DFT results

| crystal | symmetry | case | theory | E_f [eV per atom] | measured |
|---|---|---|---|---|---|
| cubic PuFe2 | Fd-3m | - | DFT-r2SCAN | 0.0 | PuFe2 (ζ): formation enthalpy = -27.3 kJ/mol |
| orthorhombic SrZnS2 | Pmn21 | - | DFT-r2SCAN | -1.7 | - |
| monoclinic GeBPO5 | C2/c | - | r2SCAN+rVV10 | -2.2 | - |
| orthorhombic HoTi2Al | Pbcm | - | DFT-r2SCAN | -0.2 | - |
| spinel Ge3N4 | - | - | DFT-r2SCAN | -0.1 | Ge3N4 (phase not stated): formation enthalpy = -15.7 kcal/mol, or -0.0973 eV/atom (298 K) |
| TaVMn4 | F-43m | - | DFT-r2SCAN | 0.0 | - |
| Pb2ZrMoO6 | C2 | - | r2SCAN+U | -2.3 | - |
| monoclinic Tl2O(O2) | C2/m | - | DFT-r2SCAN | -0.4 | Tl2O(O2) (Mn2O3 type (D5_3), Ia-3): formation enthalpy = -394.6 kJ/mol, or -0.818 eV/atom (298 K) |
| Ni3CdZn4 | I-42m | - | r2SCAN+rVV10 | 0.2 | - |
| rhombohedral Ag3Sn2Te5 | R-3m | - | r2SCAN+rVV10 | -0.2 | - |
| MnCo2As | Fm-3m | - | DFT-r2SCAN | -0.2 | - |
| IrAsS3 | Cc | - | r2SCAN+rVV10 | -0.3 | - |
| monoclinic TiSn3O5 | P21/c | - | r2SCAN+rVV10 | -2.0 | - |
| orthorhombic Y2Zn2O5 | Pca21 | - | DFT-r2SCAN | -2.8 | - |
| CuCoO(AsO4) | P-1 | - | r2SCAN+U+rVV10 | -1.2 | - |
| hexagonal LuMoO3 | P6322 | - | DFT-r2SCAN | -2.7 | - |
| KMgSb | P4/nmm | - | HSEsol | -0.7 | - |
| trigonal SrCd2Sb2 | P-3m1 | - | r2SCAN+rVV10 | -0.6 | - |
| orthorhombic MoGaAs | Fdd2 | - | DFT-r2SCAN | -0.1 | - |
| cubic PtSO4 | Im-3m | - | DFT-r2SCAN | -0.9 | - |
| tetragonal Zr2CrSi2 | P4/mbm | - | DFT-r2SCAN | -0.7 | - |
| monoclinic CuFeO(AsO4) | C2/c | - | DFT-HSE06 | -1.3 | - |
| GdRuO4 | Pca21 | - | DFT-r2SCAN | -2.1 | - |
| orthorhombic TiRu3B2 | Cmc21 | - | DFT-r2SCAN | -0.6 | - |
| orthorhombic Mg3Pt3Te4 | Cmmm | treated as non-magnetic | DFT-r2SCAN | -0.1 | - |
| CrTiTaS2 | I4mm | - | DFT-r2SCAN | -0.9 | - |
| rhombohedral Ir(NO2)3 | R3 | - | DFT-r2SCAN | -0.3 | - |
| monoclinic Au5BO4 | C2 | - | DFT-r2SCAN | -0.6 | - |
| monoclinic SrTaVO6 | P21/c | - | DFT-r2SCAN | -3.1 | - |
| BaFeTe3 | Cmce | - | DFT-r2SCAN | -0.8 | - |
| K2Pb2O3 | I213 | - | r2SCAN+rVV10 | -1.4 | - |
| tetragonal Pb3S | P4/nmm | - | r2SCAN+rVV10 | -0.3 | - |